BeRh2O4 (beryllium rhodium oxide) (Pnma, No. 62), temperature: 300, mass of: Rh, mass: 27.0 by Boltzmann equation in r2SCAN, with Rh's mass set to 27 → relative coherence contribution to the lattice thermal conductivity at 300 K (BTE, r2SCAN, one element's mass changed) 1.00 %, relative weight of four-phonon processes in the scattering of heat-conducting phonons at 300 K after changing the mass of one atomic species (r2SCAN Boltzmann transport) 2.0 %, phonon mean free path at 50% cumulative lattice thermal conductivity at 300 K (BTE, r2SCAN, one element's mass changed) 142.1 nm, BTE-calculated LTC along the a axis at 300 K using r2SCAN with one element assigned a different mass 80.76 W/m-K, b-axis lattice thermal conductivity at 300 K (BTE, r2SCAN) with the atomic mass of one element changed 86.88 W/m-K, κph ∥ c (300 K, phonon BTE, DFT-r2SCAN, modified mass for one element) 91.49 W/m-K
Bi2MgO6 (bismuth magnesium oxide) (P-31m, No. 162), temperature: 300, mass of: Mg, mass: 40.1 by Boltzmann equation in r2SCAN, with Mg's mass set to 40.1 → relative coherence contribution to the lattice thermal conductivity at 300 K (BTE, r2SCAN, one element's mass changed) 4.06 %, relative weight of four-phonon processes in the scattering of heat-conducting phonons at 300 K after changing the mass of one atomic species (r2SCAN Boltzmann transport) 6.4 %, phonon mean free path at 50% cumulative lattice thermal conductivity at 300 K (BTE, r2SCAN, one element's mass changed) 30.3 nm, BTE-calculated LTC along the a axis at 300 K using r2SCAN with one element assigned a different mass 6.77 W/m-K, b-axis lattice thermal conductivity at 300 K (BTE, r2SCAN) with the atomic mass of one element changed 6.77 W/m-K, κph ∥ c (300 K, phonon BTE, DFT-r2SCAN, modified mass for one element) 4.84 W/m-K